Calculated properties

| compound | symmetry | method | result |
|---|---|---|---|
| YSc2InO | P4/mmm | r2SCAN | mean Bader basin volume (Y) 16.5 Å³; mean Bader basin volume (Sc) 13.3 Å³; mean Bader basin volume (In) 39.0 Å³; mean Bader basin volume (O) 12.6 Å³ |
| SrAg2In6 | P4/mmm, tetragonal | r2SCAN | energy of formation -0.17 eV/atom |